DFT results

1. an α-In2Se3-type monolayer of Al2Se2Te (Se-Al-Te-Al-Se from the bottom), uniform polarization reversal at fixed lattice: LDA (remark: not checked against measurements; the gap closes away from the polar form, so it's sensitive to the k-mesh) polarization switching barrier 29.00 meV per 5-atom cell